Computed values

When Al7C (R-3) (spin polarization neglected) is calculated with r2SCAN, the density is 2.85 g/cm3, the atomization energy per atom is 3.94 eV per atom and the N(EF) is 0.308 per eV per atom. We ran r2SCAN+rVV10 on Cu2AsF (P21) and found that its formation energy per atom is -0.63 eV per atom. When the TeO2 (211) surface (I-42d) is calculated with r2SCAN+rVV10, the surface energy per unit area is 0.49 J m⁻². We ran HSE06 on Rb2PdCr2Te4 (P42/nnm) and found that its calculated Eg is 0.00 eV.